Compound & Symmetry & Case & Theory & Remark & Formation energy [eV per atom] \\
\hline
LuY2Fe6Co3 & R-3m & - & SevenNet-0 (machine-learned potential) & - & -0.17 \\
Ni3Cu4 & C2/m & - & PET-OMat-S (machine-learned potential) & - & 0.01 \\
TaNb2WTe8 & Imm2 & - & r2SCAN & doubtful: it includes the strain energy of another functional's geometry & -0.37 \\
TiV2Mo & Fm-3m & - & HSE06 & doubtful: it includes the strain energy of another functional's geometry & 0.03 \\
Li5Sc3 & Cmmm & - & LDA & - & 0.23 \\
MoCoSi & F-43m & - & PBEsol & - & -0.25 \\
PtV2S6 & C2/m & two-dimensional structure, 1-layer slab & r2SCAN+D3(BJ) & - & -0.75 \\
Ba4NaAgLi2Te4F4 & I-42m & - & PBEsol & - & -2.21 \\
MgIn2 & C2/c & - & r2SCAN & - & -0.09 \\
ordered Ba0.75Ca0.25MgBi2 & I4mm & - & optPBE-vdW & - & -0.65 \\
BaSrSnS4 & P21/m & - & HSE06 & - & -1.54 \\
ordered HfAs0.5P0.5 & R3m & - & mBEEF & doubtful: it includes the strain energy of another functional's geometry & -1.20 \\
NaPbIrH6 & F-43m & - & SCAN & doubtful: it includes the strain energy of another functional's geometry & -0.22 \\
ordered Mg0.2Zn0.8S0.6Te0.4 & R3m & - & PET-OMAD-S (machine-learned potential) & - & -0.64 \\
PbHgSSe & P3m1 & - & TPSS & doubtful: it includes the strain energy of another functional's geometry & -0.34 \\
IrP2 & P2_1/c & - & r2SCAN & - & -0.83 \\
RhNi3Se8 & P-3m1 & - & r2SCAN+D3(BJ) & - & -0.38 \\
ordered Hf0.2Zr0.1Ti0.7Zn & I4mm & - & PBEsol & - & -0.22 \\
TaCo2Te3 & P2_1/m & - & rev-vdW-DF2 & - & -0.23 \\
SrH2F4 & Fddd & - & PBEsol & - & -2.71 \\
BaPtAuAsSb & P4/nmm & - & r2SCAN & - & -0.80 \\
Ag5Al2 & R-3m & - & vdW-DF3-opt1 & doubtful: it includes the strain energy of another functional's geometry & -0.04 \\
YMnVSi2 & I-4m2 & - & PBEsol & doubtful & -0.64 \\
GaVO4 & Cmcm & - & r2SCAN+rVV10 & - & -2.37 \\